Computed values

Calculations on the V_Ti–P complex in titanium nitride (No. 225) (P next to 3 N) with r2SCAN+rVV10 on rescaled r2SCAN geometries (remark: not checked against measurements; the small cell strains the interstitial, raising its energy) yield a binding energy E_b between the vacancy and the P interstitial (zero-point vibrations omitted, positive if binding is favourable) of 5.36 eV and a P–vacancy binding energy (relative to interstitial P, positive for attraction, with r2SCAN ZPE correction) of 5.37 eV.

With RPBE on rescaled r2SCAN geometries, we obtain for the V_Si–P complex in zirconium disilicide (No. 63) (the lowest of the inequivalent Si sites, P next to 2 Si and 6 Zr) (remark: not checked against measurements) a binding energy E_b between the vacancy and the P interstitial (zero-point vibrations omitted, positive if binding is favourable) of 3.78 eV and a P–vacancy binding energy (relative to interstitial P, positive for attraction, with r2SCAN ZPE correction) of 3.78 eV.

With PBEsol on rescaled r2SCAN geometries, we obtain for the V_Os–P complex in AlOs (No. 221) (P next to 7 Os and 4 Al, one Al atom moved from its own site to a site of Os) (remark: not checked against measurements) a binding energy E_b between the vacancy and the P interstitial (zero-point vibrations omitted, positive if binding is favourable) of 4.92 eV and a P–vacancy binding energy (relative to interstitial P, positive for attraction, with r2SCAN ZPE correction) of 4.96 eV.